First-principles data

O vacancy with added F near the interface of orthorhombic Hf$_{0.5}$Zr$_{0.5}$O$_{2}$(100) on amorphous SiO$_{2}$, in orthorhombic Hf$_{0.5}$Zr$_{0.5}$O$_{2}$, 0.7 Å from interface 1 / HSE06 hybrid DFT (remark: one site in one model; a lower state of another sort isn't counted; not checked against measurements) / binding energy (positive if bound) relative to a free F atom (Fermi level at the VBM of orthorhombic Hf0.5Zr0.5O2): 2.39 eV / binding energy (positive if bound) relative to a free F atom (Fermi level at mid-gap of orthorhombic Hf0.5Zr0.5O2): 5.17 eV
V_O–F complex near the a-Al$_{2}$O$_{3}$/bixbyite In$_{2}$O$_{3}$(001) interface, 0.0 Å into the a-Al$_{2}$O$_{3}$ from interface 2 / HSE06 hybrid DFT (remark: one site in one model; includes a wider rearrangement of the stack; a lower structure may be missing; not checked against measurements) / F binding energy E$_{b}$ (vs. free atom, E$_{F}$ at the bixbyite In$_{2}$O$_{3}$ VBM, positive = bound): 3.22 eV / E$_{bind}$(F) (isolated-atom reference, exothermic positive, E$_{F}$ at midgap of bixbyite In$_{2}$O$_{3}$): 4.52 eV / E$_{bind}$(F) (isolated-atom reference, exothermic positive, E$_{F}$ = E$_{CBM}$ of bixbyite In$_{2}$O$_{3}$): 5.82 eV
F-decorated V_N near the interface between Si$_{3}$N$_{4}$ and the polar Al$_{0.25}$Ga$_{0.75}$N surfaces, in Al$_{0.25}$Ga$_{0.75}$N, 3.9 Å from the metal-polar Al$_{0.25}$Ga$_{0.75}$N(0001)/Si$_{3}$N$_{4}$ interface (no. 1) / r2SCAN meta-GGA (remark: one site in one model; not checked against measurements) / energy gain on capture of a free F atom (positive if bound) without change of the charge state +2: 6.44 eV / energy gain on capture of a free F atom (positive if bound) without change of the charge state +1: 4.27 eV / energy gain on capture of a free F atom (positive if bound) without change of the charge state 0: 4.71 eV / energy released on binding a free F atom when E$_{F}$ lies at the top of the Al$_{0.25}$Ga$_{0.75}$N valence band: 6.35 eV / BE w.r.t. free F atom (positive = bound, midgap E$_{F}$ in Al$_{0.25}$Ga$_{0.75}$N): 5.05 eV / binding energy relative to an isolated F atom with the Fermi level at the conduction band minimum of Al$_{0.25}$Ga$_{0.75}$N (positive = bound): 4.50 eV
nitrogen vacancy with added fluorine near the interface between Si$_{3}$N$_{4}$ and (001) silicon, 0.3 Å into the a-Si$_{3}$N$_{4}$ from interface 1 / r2SCAN meta-GGA (remark: one site in one model; the carrier is trapped on other atoms nearby; the defect moves or rebonds away from this site; includes a wider rearrangement of the stack; its depth differs with its charge; not checked against measurements) / energy gain on capture of a free F atom (positive if bound) without change of the charge state 0: 6.97 eV
F-decorated O vacancy near the interface of amorphous HfO$_{2}$ on amorphous SiO$_{2}$ (interface model 2), 0.3 Å into the a-HfO$_{2}$ from interface 1 / r2SCAN meta-GGA (remark: one site in one model; not checked against measurements) / energy gain on capture of a free F atom (positive if bound) without change of the charge state +1: 6.97 eV / energy required to remove the F atom to a free atom, with the Fermi level at the CBM of amorphous HfO$_{2}$: 4.44 eV
oxygen vacancy with added fluorine near the interface between Si$_{4}$O$_{5}$N$_{2}$ and (001) silicon, 1.5 Å into the a-Si$_{4}$O$_{5}$N$_{2}$ from interface 1 / r2SCAN meta-GGA (remark: one site in one model; the passivant doesn't stay bonded at the defect; not checked against measurements) / energy required to remove F as a free atom with E$_{F}$ at the bottom of the Si conduction band: 4.59 eV
C on Si's site with added F near the interface of nitrided SiO2 on the polar faces of 4H-SiC, nitrided SiO$_{2}$/4H-SiC interface 1 (Si face, (0001)), 0.7 Å into the 4H-SiC / HSE06 hybrid DFT (remark: one site in one model; not checked against measurements) / energy gain on capture of a free F atom (positive if bound) without change of the charge state +2: 4.35 eV / energy gain on capture of a free F atom (positive if bound) without change of the charge state +1: 6.02 eV / energy gain on capture of a free F atom (positive if bound) without change of the charge state 0: 4.64 eV / energy gain on capture of a free F atom (positive if bound) without change of the charge state -1: 6.32 eV / F binding energy E$_{b}$ (vs. free atom, positive = bound, E$_{F}$ at the 4H-SiC VBM): 6.02 eV / binding energy relative to an isolated F atom with the Fermi level at midgap of 4H-SiC (positive = bound): 4.81 eV
DB_N + F (N back-bonded to 2 Ga and 1 Al) near the Al$_{2}$O$_{3}$/Al$_{0.25}$Ga$_{0.75}$N(0001) interface, 1.3 Å from the Al$_{2}$O$_{3}$/N-face Al$_{0.25}$Ga$_{0.75}$N(000-1) interface (interface 2), on the Al$_{0.25}$Ga$_{0.75}$N side / r2SCAN meta-GGA (remark: one site in one model; the site was built around H, so may be tight; a lower structure may be missing; the passivant doesn't stay bonded at the defect; the defect moves or rebonds away from this site; not checked against measurements) / energy gain on capture of a free F atom (positive if bound) without change of the charge state -1: 2.91 eV / BE w.r.t. free F atom (positive = bound, midgap E$_{F}$ in Al$_{0.25}$Ga$_{0.75}$N): 2.91 eV / binding energy relative to an isolated F atom with the Fermi level at the conduction band minimum of Al$_{0.25}$Ga$_{0.75}$N (positive = bound): 4.26 eV